DFT results

When the band of the rock of CH3 bonded to Si (the lower in wavenumber of 2 such; one mode per cell) at the reacting site after the step O-H* + SiMe2(NMe2)2 → O-SiMe2(NMe2)* + HNMe2 on α-cristobalite SiO2(101) with 4.9 single silanols per nm² (1.6 nm² cell) is calculated with r2SCAN+rVV10 (remark: such values missed their lab check in r2SCAN+rVV10; the product may have lower forms), the vibrational frequency in the harmonic approximation is 741 cm^-1 and the harmonic frequency with H replaced by D is 577 cm^-1.